At the HSE06 level, Rb3Li3ZnCd2S6 (F222) shows a calculated E_g of 3.23 eV. According to HISS+SOC, a (010)-oriented CsSnFBr2 surface (P21/m) (13.1-Å-thick slab) (remark: doubtful: the cells may differ in a second way, such as a distortion that only some of them made, so their differences needn't come from the stated change) has an electron affinity of 2.07 eV. At the r2SCAN level, Cs4BeP2 (R-3m) shows a calculated E_g of 1.38 eV. At the MACE-MPA-0 (machine-learned potential) level, Mn2CoRh5Al8 (I4/mmm) shows an E_f of -0.81 eV per atom. At the TM level, neutral Vac_{Ge} in SrPt4Ge2 (P42/mnm) (28-atom simulation cell) shows a near-Fermi-level density of states (DOS, window half-width ≈ 0.4 eV) of 0.403 states/eV per atom. At the optPBE-vdW level, Mg_{Ag} (site 4 of 5) in Ag5CuAl4 (Pm) (1 out of 20) shows a near-Fermi-level density of states (DOS, window half-width ≈ 0.4 eV) of 0.263 states/eV per atom. According to PBEsol, a (11-20)-oriented Cu2AsCl surface (P3m1) (8.3-Å-thick slab) (remark: doubtful) has a near-Fermi-level density of states (DOS, window half-width ≈ 0.2 eV) of 0.465 states/eV per atom. According to PBEsol, AmBi (R-3m) has a lattice parameter a of 4.473 Å and a unit-cell edge length c of 11.20 Å. At the r2SCAN level, Al_{Mg} in ordered Mg0.2Cd0.4Hg0.4S (I-4m2) (1 out of 5) shows a ΔE_sub of 1.12 eV. According to MS2, HgTlInPbBr4 (Cm) has a CBM effective mass of 0.36 mₑ. According to r2SCAN, a neutral Sn-on-Sb antisite in La4SnSb2 (I-42d) (28-atom cell) has a mean outward relaxation of the nearest neighbours around the defect of -0.002 Å and a largest host-atom relaxation distance of 0.021 Å. According to r2SCAN, TiHf6Zr2 (Amm2) has a near-Fermi-level density of states (DOS, window half-width ≈ 0.4 eV) of 0.891 states/eV per atom and an E_mix (ref. TiZr8 and TiHf8, both P6/mmm) of -11.30 meV per atom. At the HSE06 level, neutral Zn_{Al} (next to 6 Al and 6 Zn) in Zn2Al3 (P-3m1) (35-atom simulation cell) shows a near-Fermi-level density of states (DOS, window half-width ≈ 0.4 eV) of 0.324 states/eV per atom. At the HISS level, the (100) surface of Ti2PtNi2 (P4/mbm) (6.7 Å film) shows a calculated E_g of 0.00 eV. According to r²SCAN+rVV10, a (010)-oriented VCoGe surface (Pnma) (3.6-Å-thick slab) has an E_vac − E_F of 4.76 eV. According to PBEsol, Nb2Ru (P-3m1) has an E_f of -0.23 eV per atom. According to r2SCAN, a (110)-oriented Mg3ScNi4 surface (P4/mmm) (4.4-Å-thick slab) has an E_vac − E_F of 3.42 eV. At the PBEsol level, a (010) slab of paolovite (Pd2Sn) (4.3-Å-thick slab) shows a surface energy per unit area of 1.33 J m⁻². At the MACE-MPA-0 (machine-learned potential) level, Zr2Ni4InGa (P-3m1) shows a cell volume per atom of 15.5 Å³/atom. According to r2SCAN, the (100) surface of BaCaPt (P4/nmm) (4.7 Å film) (remark: doubtful) has a near-Fermi-level density of states (DOS, window half-width ≈ 0.2 eV) of 0.716 states/eV per atom. According to PBEsol, a (010)-oriented Ca6AgGa5 surface (Cmmm) (7.7-Å-thick slab) has an average nearest-neighbor distance of 3.093 Å, a distance between the top and bottom atomic planes of the slab of 5.295 Å and a shortest interatomic distance of 3.048 Å. At the SOGGA level, In_{Zr} (6-fold site) in hexagonal zirconium monoxide (P-62m) (1 out of 18) shows a near-Fermi-level density of states (DOS, window half-width ≈ 0.4 eV) of 0.167 states/eV per atom. According to r²SCAN+SOC, neutral Vac_{Ta} (6-fold site) in Ta2WN3 (P3) (vs. pure elements, 36 atoms/cell) (remark: doubtful: it includes the strain energy of another functional's geometry) has an E_f of 0.01 eV. At the r2SCAN level, a neutral Ga vacancy (site 1 of 5) in Ga7AlP8 (Pm) (32-atom cell) (remark: doubtful: the moment doesn't fit the electron count, so bands are partly filled on this k-mesh) shows a net spin magnetisation per cell of 2.852 μB and a largest local magnetic moment (spin contribution) of 0.379 μB.